Calculated properties

DFT-PBE gives P substituting for O in HfSiO4 [I41/amd] (1 in 24) a calculated max. energy gap near E_F of 2.257 eV and a calculated E_gap (HOMO-LUMO) of 0.696 eV. Experiment gives undoped HfSiO4 (amorphous) a band gap of 6.0 eV. DFT-PBE predicts that KRbHfCl6 [F-43m] has an E_f of -2.03 eV per atom. PBE+D3 gives the (10-10) face of InAlS3 [R-3] (5.5 Å thick film) (remark: doubtful: it includes the strain energy of another functional's geometry) a specific surface energy of 0.42 J/m². DFT-PBE gives the (10-10) surface of wurtzite InP [P63mc] (14.6 Å film) an average nearest-neighbour interatomic distance of 2.550 angstrom, a slab thickness between the outermost nuclei of 12.69 angstrom and a minimum nearest-neighbour distance of 2.476 angstrom. DFT-PBEsol predicts that GaAlAsP [Pm] has an atomic volume of 21.5 A^3/atom. DFT-PBE gives the (11-20) face of ordered AlAs0.5P0.5 [P3m1] (7.8 Å thick film) a calculated lowest direct bandgap of 1.794 eV. DFT-r2SCAN predicts that the (010) face of orthorhombic platinum silicide [Pnma] (3.6 Å thick film) has a vacuum work function of 5.13 eV. Experiment gives PtSi (Pnma) a work function of 4.97 eV. SevenNet-0 (machine-learned potential) predicts that a neutral vacant Sb site (site 2 of 2) in In6P3AsSb2 [P3m1] (36-atom cell, chemical potentials of the pure elements) has a formation energy of 1.17 eV.